DFT results

## H-covered Si(001)-2×1, neutral Ga atom on Si's site, 2.36 nm² cell
RPBE//r2SCAN+rVV10 results
remark: r2SCAN+rVV10 missed its lab check; a state is metallic, and so sensitive to the k-mesh
segregation energy from the ninth atomic layer to the top atomic layer (negative if favourable): 0.03 eV
second-layer segregation energy relative to the ninth layer, negative if favourable: 0.03 eV
ΔE_seg, 9th-to-3rd-layer inter-row site, negative = favorable: -0.19 eV
E(layer 3, under a dimer row) − E(layer 9), negative if favorable: 0.18 eV
ΔE_seg, 9th-to-4th-layer inter-row site, negative = favorable: -0.09 eV
segregation energy from the ninth atomic layer to the fourth atomic layer (under a dimer row), negative if favorable: 0.16 eV

## unbroken Zn-O bond near the interface between amorphous Al₂O₃ and ZnO(112̄0), 0.1 Å into the ZnO from interface 1, total charge 0, reaction: Zn-O + H2 → Zn-H + H-O
HSE06 + transition-state theory with a kT/h prefactor results
remark: one path at one site in one model; not checked against measurements
log10(k_rev/s⁻¹) with zero-point energy correction at 125 °C: 7.9
log10(k_rev/s⁻¹) with zero-point energy correction at 400 °C: 10.2

## amorphous indium gallium oxide with an atomic In:Ga ratio of 1:5, Ga atom (bonded to 5 O; 3.98 Å from the defect) at interstitial H (charge -1; as H on metal; nearest metals Ga at 1.7 Å, In at 1.8 Å, Ga at 2.3 Å, In at 2.8 Å and Ga at 3.6 Å)
DFT-r2SCAN results
remark: not checked against measurements; a learned potential made the glass; usually not the lowest form at this charge; without the cell's charged background, about 0.2 eV higher per unit of positive charge; with the core hole its sign may differ
initial-state gallium 1s core-electron binding energy minus its mean value in the film without defects: 0.30 eV
initial-state chemical shift of the Ga 1s XPS binding energy from the same atom's defect-free value: 0.04 eV

## Al4Sb3As (P-43m), Ge on Al's site, an ordered alloy
DFT-HSE06 results
shortest Ge–Sb separation, defect charge -1: 2.73 Å
germanium displacement from the lattice site in the -1 charge state: 0.09 Å

## AlClF2 adsorbed on Al-terminated D023-ZrAl3(110)
rev-vdW-DF2 results
ΔZPVE on adsorption: 0.01 eV
q_Bader(ads): -1.23 e
adsorbate-induced work function change, one adsorbate per 1.47 nm²: 0.50 eV
wavenumber of the stiffest harmonic adsorbate mode: 513 cm-1

## wurtzite GaN, F interstitial complexed with Zn on the Ga site, charge -1, spin 1/2, about Cs symmetry, nucleus: N with 4 Ga at 1.94 to 1.96 Å, 2.76 Å from the atom with the most spin
DFT-HSE06 results
nitrogen-14 hyperfine interaction tensor eigenvalue closest to zero: 9.23 MHz
¹⁴N principal hyperfine coupling constant (middle by magnitude): 9.35 MHz
largest-magnitude principal value of the ¹⁴N hyperfine tensor: 21.2 MHz
core contribution to A_iso(¹⁴N): -3.78 MHz

## ferroelectric orthorhombic HfO₂, N on the O site complexed with N on the O site, charge +1, at a 3-fold site of O, C1 symmetry, atom: one of the defect's two N, with 1 N, 2 Hf and 1 O as neighbours
DFT-r2SCAN results
on-site force constant along the stiffest axis (all other atoms fixed): 34.6 eV/Å²
middle eigenvalue of the on-site force-constant matrix with all other atoms held fixed: 23.9 eV/Å²
minimum principal value of the onsite force-constant tensor Φ_ii (all other atoms clamped): 6.35 eV/Å²

## fully NH-covered TiN(111), with NH on the N sites that continue the bulk lattice, surface Ti atom (bonded to 5 N, and to O of the adsorbate; 1.1 Å below the adsorbate-free surface's top heavy atom; one of 3 alike) beside reacted CO2 (turned into CHNO2 (with NH from the slab, on Ti)), coverage 1.08 per nm²
RPBE ΔSCF on r2SCAN+rVV10 geometries results
remark: its lab check passed, but had no case like this; an idealized termination; other products may be lower
Ti 2p3/2 relative binding energy (substrate line set to zero): 0.09 eV

## Au occupying a lattice site of Si with additional H near the interface between a film of Si₄O₅N₂ and its Si(001) substrate, 3.4 Å into the Si from interface 1
DFT-HSE06 results
remark: one site in one model
net magnetic moment (spin only) in charge state -2: 0.00 μ_B

## pseudomorphic Al₀.₂₅Ga₀.₇₅N/GaN(0001), Ga atom (bonded to 3 N at 1.87 Å; 2.4 Å from the defect's centre; 6.0 Å into the Al0.25Ga0.75N from the interface at the N face (000-1) of GaN) at an N vacancy (charge +3; 6.1 Å into the Al0.25Ga0.75N from the interface at the Ga face (0001) of GaN) in a stack
HSE06 ΔSCF results
remark: atoms' shifts narrowly missed their lab check; one small model of the interface; the alloy is an ordered stand-in
ΔBE (Ga 2p, same atom, with defect minus without): 1.93 eV

## Cl occupying the oxygen site in a-InGaZnO₄, at an O site originally bonded to Ga at 1.92 Å, Zn at 1.94 Å, Zn at 1.99 Å, Zn at 2.06 Å
DFT-HSE06 results
remark: a learned potential made the glass; not checked against measurements; one site in one model
Fermi level, counted upwards from the conduction band minimum, at which the ion takes two electrons and parts into a neutral O vacancy and a distant ion (charge +1): 1.01 eV

## P21/c monoclinic phase of Hf₀.₅Zr₀.₅O₂ with Y dopants at 12.5% of cation sites and charge-neutralizing O vacancies at 3.12% of sites, clamped to the polar phase's (001) plane at 0% biaxial strain, in its own lowest orientation, one quasi-random Hf14Zr14Y4O62 cell
DFT-r2SCAN results
remark: not checked against measurements
total energy relative to the ferroelectric orthorhombic (Pca2_1) film: -21.0 meV per formula unit

## alpha-Al2O3 (R-3c), Mg on Al's site next to Mg on Al's site, in its lowest form at each charge
DFT-HSE06 results
remark: the supercell may bias an open shell's anisotropy; not checked against measurements
lowest principal value of the elastic dipole tensor for q = -1, E_F = E_VBM (positive = expansive): 9.4 eV
P_2 (principal elastic dipole components ordered P_1 ≤ P_2 ≤ P_3, positive = expansive), q = -1, E_F = E_VBM: 18.3 eV
P_1 in the -1 charge state for E_F = E_v (elastic dipole principal values ordered P_1 ≥ P_2 ≥ P_3, positive for dilatation of the crystal): 21.1 eV

## Bi₃SbTe₆ (R3̄m), H on the Te site, an ordered alloy, on the 6c site with 3 Bi neighbours at a mean 3.07 Å
DFT-HSE06 results
remark: spin-orbit coupling matters here, and is left out; a charge may not be stable; this method missed its lab check
ε(3+/+) − E_v: 0.04 eV
E_c − ε(3+/+): 0.68 eV

## a 2-atom Re cluster on 4H-SiC(0001), with one H on each top Si atom, lowest form found, including any reaction with the surface
rev-vdW-DF2 results
remark: the same calculation in r2SCAN+rVV10 missed its lab check; it reacts with the surface, and a lower structure may well be missing
E_b = [n E_adatom/slab − E_cluster/slab − (n − 1) E_slab]/n: 1.23 eV
energy per atom relative to the bulk metal: 3.58 eV
E_bind per atom, free-atom reference (positive = stable): 4.50 eV

## Ge₄SeS₃ (P1̄), Na on the Ge site, an ordered alloy, on the 2i site with 3 S neighbours at a mean 2.44 Å
r2SCAN+rVV10 results
Bader charge of the Na atom in charge state -1: 0.86 e

## an O vacancy near the interface of HfSiO4 on Si(001), 0.9 Å into the amorphous HfSiO4 from interface 1, the upper (001) face of Si against HfSiO4, total charge 0, reaction: Si-Si + H2 → Si-H + H-Si
DFT-HSE06 results
remark: one path at one site in one model; not checked against measurements
barrier for the forward reaction: 1.42 eV
reverse reaction barrier: 2.09 eV
reaction energy: -0.67 eV

## an extra Na atom in amorphous HfAl2O5, charge +1, mean over cells
DFT-r2SCAN results
remark: not checked against measurements; a learned potential made the glass; a lower path may be missing
energy barrier to migrate 10 Å from the most stable site: 2.29 eV

## elementary step Hf(NH₂)I* → HfI* + NH₂* on HfN(100) with mixed Hf/N termination
harmonic transition-state theory on RPBE//rev-vdW-DF2 results
200 °C forward rate constant, log10(k/s⁻¹): -3.9
300 °C forward rate constant, log10(k/s⁻¹): -1.0
400 °C forward rate constant, log10(k/s⁻¹): 1.1
common logarithm of the rate constant of the back reaction in s⁻¹ per site, at 300 °C and unit coverages: 11.0

## Zn₄SeS₃ (P4̄3m), Pd interstitial, an ordered alloy, in the growth that favours it most, with chemical potentials relative to the elements of -0.17 eV for Pd
r2SCAN with HSE06 band edges results
remark: a lower state may be missing; not checked against measurements
ΔE_f(q = +2) with the Fermi energy at the VBM: 0.72 eV
ΔE_f(q = +1) with the Fermi energy at the VBM: 1.00 eV
ΔE_f(q = 0) with the Fermi energy at the VBM: 1.94 eV
ΔE_f(q = -1) with the Fermi energy at the VBM: 5.69 eV
ΔE_f(q = -2) with the Fermi energy at the VBM: 8.97 eV
ΔH_f (E_F = E_VBM + E_g/2): 1.94 eV

## 2H-WSe₂, P on the Se site, net spin 1 μB at charge 0 and 0 μB at charge -1
DFT-HSE06 results
remark: such values missed their lab check
relaxation energy in charge state 0, from the equilibrium geometry of charge state -1: 0.02 eV
Huang-Rhys parameter for charge state 0, from the relaxed geometry of charge state -1: 1.7
1D effective phonon energy ħΩ, charge 0, 0/-1 CCD: 13 meV
relaxation energy in charge state -1, from the equilibrium geometry of charge state 0: 0.04 eV
Huang-Rhys parameter for charge state -1, from the relaxed geometry of charge state 0: 2.2
1D effective phonon energy ħΩ, charge -1, 0/-1 CCD: 17 meV

## the reactant complex of the gas-phase oxygen transfer WCp2 + N2O → WOCp2 + N2, triplet
ωB97X-D3(BJ) results
N-O internuclear distance for the bond broken in going from reactants to products: 1.18 Å
Mayer bond order of the reaction's scissile N–O bond: 1.71
d(W–O) for the bond formed by the reaction: 4.23 Å
Mayer bond order of the W–O bond formed in the reaction: 0.00

## WN (tungsten nitride) (Pm3̄m), Fe on the W site
RPBE on r2SCAN geometries results
remark: not checked against measurements
defect formation energy of dissolved Fe, chemical potentials fixed by bulk Fe and bulk W: 1.62 eV

## pre-reaction complex of the gas-phase protolysis Ga(NH₂)F₂ + NH₃ → Ga(NH₂)₂F + HF, singlet
ωB97X-D3(BJ) results
Ga-F internuclear distance for the bond broken in going from reactants to products: 1.78 Å
Mayer bond order of the reaction's scissile Ga–F bond: 0.93
H-N internuclear distance for the bond broken in going from reactants to products: 1.02 Å
Mayer bond order of the reaction's scissile H–N bond: 0.97
d(Ga–N) for the bond formed by the reaction: 2.08 Å
Mayer bond order of the Ga–N bond formed in the reaction: 0.52